Simulation summary

Task: estimate the r²SCAN+U result for Na₂FeTeO₆ (R3, rhombohedral).
Answer: magnetic moment 0.40 μB/atom

Task: estimate the r²SCAN+rVV10 result for sanguite (potassium copper trichloride).
Answer: magnetic moment 0.00 μB/atom

Task: estimate the r2SCAN meta-GGA result for Nb₆Mn₅Fe (Immm, orthorhombic).
Answer: magnetic moment 0.00 μB/atom

Q: What does r2SCAN meta-GGA give for WFePt₄ (P4/mmm, tetragonal)?
A: The magnetic moment is 0.00 μB/atom.

Task: estimate the r²SCAN+rVV10 result for Ag3ZrI2Cl6 (C2/m).
Answer: magnetic moment 0.00 μB/atom

Q: What does r2SCAN meta-GGA give for La₆AgSi₂ (Immm, orthorhombic)?
A: The magnetic moment is 0.05 μB/atom.

Task: estimate the r²SCAN+U result for RbK₂PuBr₆ (P2₁/c, monoclinic).
Answer: magnetic moment 0.50 μB/atom

Q: What does r²SCAN+U give for Cu₂Mn(PO₄)₂ (P1, triclinic)?
A: The magnetic moment is 0.00 μB/atom.

Task: estimate the r2SCAN meta-GGA result for CrPd2Au6 (C2/m).
Answer: magnetic moment 0.00 μB/atom

Q: What does r²SCAN+rVV10 give for Rb₂PaUSe₄ (P2/m, monoclinic)?
A: The magnetic moment is 0.00 μB/atom.

Task: estimate the r2SCAN meta-GGA result for CsPt(PO₄)₂ (R-3, rhombohedral).
Answer: magnetic moment 0.08 μB/atom

Q: What does r2SCAN meta-GGA give for Eu(BH₄)₂ (europium(II) borohydride) (Fdd2, orthorhombic)?
A: The magnetic moment is 0.64 μB/atom.